Q: What does r2SCAN+D4 give for 1T-ZrSe2 (P-3m1)?
A: The ΔEf is -1.58 eV per atom.

Task: estimate the r²SCAN result for AuNiZn (P4mm, no. 99).
Answer: line resistivity at 8 nm linewidth and 300 K (square cross-section, r2SCAN) 21.9 micro-ohm cm

Task: estimate the r²SCAN result for Ba5Nb8O18 (P4/mmm, no. 123).
Answer: ρ 6.77 g/cm^3, energy above the convex hull of competing phases 3 meV/atom, cohesive energy 6.60 eV per atom and total density of states (TDOS) at EF 0.21 per eV per atom

Task: estimate the r2SCAN+rVV10 result for PbSeSr3 (Pm-3m, no. 221).
Answer: ρ 4.69 g/cm^3, cohesive energy 3.45 eV per atom and total density of states (TDOS) at EF 0.006 per eV per atom

Task: estimate the PBEsol result for Li3P2 (Immm, no. 71).
Answer: ΔEf -0.58 eV per atom

Task: estimate the r2SCAN+rVV10, from the optical spectrum result for SrCaPt2P2 (P-3m1).
Answer: plasma frequency of the Drude term 5.24 eV

Q: What does the Wannier-Mott model (on r2SCAN's masses and permittivity) give for CaK2SnTe4 (I-42m, no. 121)?
A: The a_exc (Wannier-Mott) is 11.7 Å and the Eb (Wannier-Mott) is 0.100 eV.

Q: What does time-dependent LDA give for Cl6Li3P (R3, no. 146)?
A: The main EELS peak energy (TDDFT) is 20.0 eV.

Q: What does r²SCAN give for B2MgNi2 (I4/mmm, no. 139)?
A: The line resistivity at 8 nm linewidth and 300 K (square cross-section, r2SCAN) is 21.5 micro-ohm cm.

Q: What does PBEsol give for SScSi (P4/nmm, no. 129)?
A: The logarithmic average phonon frequency ω_log is 26.6 meV, the λL (clean limit) is 43 nm, the intrinsic coherence length ξ0 is 2553 nm and the twice the first moment of the Eliashberg function α²F(ω) is 322 meV².

Q: What does HSE06 give for CaWO4 (I41/a)?
A: The calculated band gap is 5.70 eV.

Task: estimate the r²SCAN result for CuIn3Pb2S7 (P1, no. 1) (no spin).
Answer: ρ 6.00 g/cm^3 and cohesive energy 3.52 eV per atom

Q: What does r2SCAN+rVV10 with independent particles and HSE06's gap, at long wavelengths give for Cl4GaIn (Pnna, no. 52)?
A: The long-wavelength birefringence in the independent-particle approximation is 0.042 and the n(0) (IPA) is 1.87.

Task: estimate the r2SCAN+rVV10, averaged at 300 K result for Ba2AsBr (R-3m).
Answer: average hole effective mass 3.11 m₀

Task: estimate the r²SCAN result for NbTcTi4 (C2/m, no. 12).
Answer: atomic volume 16.6 Å3/atom

Q: What does r²SCAN give for Zr2B2S (P-6m2)?
A: The intrinsic resistivity at 300 K is 16.4 micro-ohm cm.